Simulation summary

Co<sub>3</sub>Sc<sub>2</sub>Si(10-13) surface (space group P6<sub>3</sub>/mmc), non-spin-polarized | GGA-PBEsol | surface energy 2.2 J/m2
CdHgK<sub>4</sub>AsP(11-26) surface (space group R3m) | r2SCAN meta-GGA (remark: perhaps lowered by a distortion) | surface energy 0.3 J/m2
Li2HgSnTe4 (space group Pmn21), (010) surface | r2SCAN+rVV10 | surface energy 0.2 J/m2
ordered Ta<sub>0.5</sub>Nb<sub>0.5</sub>C(10-14) surface (space group R-3m) | r2SCAN meta-GGA | surface energy 1.6 J/m2
Ru<sub>4</sub>Ta<sub>3</sub>Ge(111) surface (space group Im-3m) | GGA-PBEsol | surface energy 2.1 J/m2
Zn<sub>2</sub>Ir<sub>2</sub>Mn<sub>4</sub>C(113) surface (space group P4/mmm) | r2SCAN meta-GGA | surface energy 2.0 J/m2
Ca<sub>5</sub>P<sub>3</sub>(130) surface (space group C2/m) | r2SCAN meta-GGA | surface energy 0.8 J/m2
SnZn<sub>2</sub>GeP<sub>4</sub>(114) surface (space group I-4) | r2SCAN meta-GGA | surface energy 0.9 J/m2
alpha-Fe<sub>2</sub>O<sub>3</sub>(10-14) surface (space group R-3c) | r2SCAN meta-GGA | surface energy 1.4 J/m2 [experiment: Fe2O3 (R-3c): mean surface energy 1.357 J/m²]
NbCu<sub>2</sub>SbO<sub>6</sub>(112) surface (space group C2/m) | r2SCAN meta-GGA | surface energy 0.8 J/m2
MoAl<sub>6</sub>O<sub>12</sub>(11-26) surface (space group R-3) | r2SCAN meta-GGA | surface energy 1.6 J/m2
BaSb2Te4 (space group P21/c), (001) surface | r2SCAN meta-GGA | surface energy 0.3 J/m2